Calculated properties

With r²SCAN, we obtain for an O atom (of a hydroxyl; neighbours Ga at 1.83 Å (which has 4 O), Zn at 2.01 Å (5 O); H at 1.008 Å; 1.01 Å from the defect) at interstitial H (charge +1; as a hydroxyl; nearest metals Ga at 2.3 Å, Ga at 2.4 Å, Zn at 2.5 Å, Zn at 2.6 Å and Ga at 3.1 Å) in a-InGaZnO (In:Ga:Zn = 1:4:1) (remark: not checked against measurements; a learned potential made the glass; without the cell's charged background, about 0.2 eV higher per unit of positive charge; with the core hole its sign may differ) an initial-state chemical shift of the O 1s binding energy from its mean in the defect-free film of 0.86 eV and a ΔEB(O 1s, initial state) with respect to the same site in the defect-free cell of 1.54 eV. With r²SCAN, we obtain for an O atom (bonded to 2 In and 1 Ga; 2.56 Å from the defect) at interstitial H (charge +1; as a hydroxyl; nearest metals In at 2.5 Å, In at 2.6 Å, In at 2.8 Å, In at 2.9 Å and Ga at 3.1 Å) in a-InGaZnO (In:Ga:Zn = 2:3:1) (remark: not checked against measurements; a learned potential made the glass; without the cell's charged background, about 0.2 eV higher per unit of positive charge; with the core hole its sign may differ) an initial-state chemical shift of the O 1s binding energy from its mean in the defect-free film of 0.11 eV and a ΔEB(O 1s, initial state) with respect to the same site in the defect-free cell of 0.12 eV. Calculations on an O atom (bonded to 1 In and 3 Zn; 3.41 Å from the defect) at interstitial H (charge -1; as H on metal; nearest metals Zn at 1.6 Å, Zn at 1.9 Å, In at 2.2 Å, Zn at 3.0 Å and Zn at 3.1 Å) in amorphous In-Zn mixed oxide with a molar In-to-Zn ratio of 1:3 with r²SCAN (remark: not checked against measurements; a learned potential made the glass; usually not the lowest form at this charge; without the cell's charged background, about 0.2 eV higher per unit of positive charge; with the core hole its sign may differ) yield an initial-state chemical shift of the O 1s binding energy from its mean in the defect-free film of 0.21 eV and a ΔEB(O 1s, initial state) with respect to the same site in the defect-free cell of 0.03 eV. With r²SCAN, we obtain for an O atom (bonded to 2 Ga and 1 Zn; 3.29 Å from the defect) at interstitial H (charge +1; as a hydroxyl; nearest metals Ga at 2.4 Å, Zn at 2.6 Å, Zn at 2.6 Å, Ga at 2.8 Å and Zn at 3.1 Å) in a-InGaZnO (In:Ga:Zn = 1:3:6) (remark: not checked against measurements; a learned potential made the glass; without the cell's charged background, about 0.2 eV higher per unit of positive charge; with the core hole its sign may differ) an initial-state chemical shift of the O 1s binding energy from its mean in the defect-free film of 0.28 eV and a ΔEB(O 1s, initial state) with respect to the same site in the defect-free cell of 0.04 eV. Calculations on an O atom (bonded to 3 In and 1 Ga; 3.18 Å from the defect) at two interstitial H from a split H2 (charge 0; as one H on metal and a hydroxyl; the metals nearest to either H are In at 1.8 Å, Ga at 2.6 Å, In at 2.7 Å, In at 2.7 Å and In at 2.8 Å) in amorphous In-Ga mixed oxide with a molar In-to-Ga ratio of 2:1 with r²SCAN (remark: not checked against measurements; a learned potential made the glass; with the core hole its sign may differ) yield an initial-state chemical shift of the O 1s binding energy from its mean in the defect-free film of 0.58 eV and a ΔEB(O 1s, initial state) with respect to the same site in the defect-free cell of -0.01 eV. With r²SCAN, we obtain for an O atom (bonded to 1 In, 1 Ga and 1 Zn; 2.96 Å from the defect) at an O vacancy holding one H (charge +1; as H on metal; the missing O was bonded to 1 Ga and 2 Zn; nearest metals Ga at 1.9 Å, Zn at 1.9 Å, Zn at 2.5 Å, Ga at 3.3 Å and Zn at 3.4 Å) in amorphous In-Ga-Zn oxide (In:Ga:Zn = 1:1:2) (remark: not checked against measurements; a learned potential made the glass; without the cell's charged background, about 0.2 eV higher per unit of positive charge; with the core hole its sign may differ) an initial-state chemical shift of the O 1s binding energy from its mean in the defect-free film of -0.04 eV and a ΔEB(O 1s, initial state) with respect to the same site in the defect-free cell of 0.18 eV. With r²SCAN, we obtain for an O atom (bonded to 1 In and 2 Ga; 3.29 Å from the defect) at an O vacancy (charge 0; the missing O was bonded to 1 In and 2 Ga; nearest metals In at 1.5 Å, Ga at 1.8 Å, Ga at 2.5 Å, Ga at 3.0 Å and Ga at 3.6 Å) in amorphous In-Ga mixed oxide with a molar In-to-Ga ratio of 1:1 (remark: not checked against measurements; a learned potential made the glass; with the core hole its sign may differ) an initial-state chemical shift of the O 1s binding energy from its mean in the defect-free film of 0.07 eV and a ΔEB(O 1s, initial state) with respect to the same site in the defect-free cell of -0.06 eV. Calculations on an O atom (bonded to 3 Ga; 2.88 Å from the defect) (the higher in shift of 2 such) at an O vacancy holding two H (charge 0; as two H on metals; the missing O was bonded to 3 Ga; nearest metals Ga at 1.9 Å, Ga at 1.9 Å, Ga at 2.1 Å, Ga at 3.1 Å and Ga at 3.6 Å) in amorphous In-Ga mixed oxide with a molar In-to-Ga ratio of 1:5 with r²SCAN (remark: not checked against measurements; a learned potential made the glass; with the core hole its sign may differ) yield an initial-state chemical shift of the O 1s binding energy from its mean in the defect-free film of 0.59 eV and a ΔEB(O 1s, initial state) with respect to the same site in the defect-free cell of 0.06 eV. With r²SCAN, we obtain for an O atom (bonded to 4 Zn; 3.13 Å from the defect) at an O vacancy (charge 0; the missing O was bonded to 2 Ga and 2 Zn; nearest metals Ga at 1.5 Å, Zn at 1.5 Å, Ga at 1.9 Å, Zn at 2.9 Å and Ga at 3.5 Å) in amorphous Ga-Zn mixed oxide with a molar Ga-to-Zn ratio of 1:2 (remark: not checked against measurements; a learned potential made the glass; with the core hole its sign may differ) an initial-state chemical shift of the O 1s binding energy from its mean in the defect-free film of -0.04 eV and a ΔEB(O 1s, initial state) with respect to the same site in the defect-free cell of -0.15 eV. With r²SCAN, we obtain for an O atom (bonded to 2 In and 1 Ga; 3.94 Å from the defect) at interstitial H (charge +1; as a hydroxyl; nearest metals Ga at 2.3 Å, In at 2.5 Å, Zn at 2.5 Å, In at 2.8 Å and In at 3.4 Å) in amorphous InGaZnO4 (remark: not checked against measurements; a learned potential made the glass; includes a lasting rearrangement of the glass; without the cell's charged background, about 0.2 eV higher per unit of positive charge; with the core hole its sign may differ) an initial-state chemical shift of the O 1s binding energy from its mean in the defect-free film of -0.12 eV and a ΔEB(O 1s, initial state) with respect to the same site in the defect-free cell of 0.04 eV. With r²SCAN, we obtain for an O atom (bonded to 3 In and 1 Ga; 3.82 Å from the defect) at an O vacancy with one H 3.9 Å away (charge -1; as H on metal; the missing O was bonded to 2 Ga and 1 Zn; the metals nearest to the vacant site are Ga at 1.3 Å, Ga at 2.1 Å, In at 2.1 Å, Ga at 3.3 Å and Ga at 3.4 Å) in amorphous In-Ga-Zn oxide (In:Ga:Zn = 1:2:1) (remark: not checked against measurements; a learned potential made the glass; metals trap two of the electrons, and in HSE06 such forms are almost never as stable as charge +1; without the cell's charged background, about 0.2 eV higher per unit of positive charge; with the core hole its sign may differ) an initial-state chemical shift of the O 1s binding energy from its mean in the defect-free film of 0.23 eV and a ΔEB(O 1s, initial state) with respect to the same site in the defect-free cell of 0.03 eV. With r²SCAN, we obtain for an O atom (bonded to 3 In and 1 Zn; 3.67 Å from the defect) at interstitial H (charge +1; as a hydroxyl; nearest metals Zn at 2.4 Å, In at 2.8 Å, In at 2.8 Å, In at 2.9 Å and In at 3.2 Å) in amorphous In-Zn oxide (In:Zn = 2:1) (remark: not checked against measurements; a learned potential made the glass; without the cell's charged background, about 0.2 eV higher per unit of positive charge; with the core hole its sign may differ) an initial-state chemical shift of the O 1s binding energy from its mean in the defect-free film of 0.26 eV and a ΔEB(O 1s, initial state) with respect to the same site in the defect-free cell of 0.06 eV.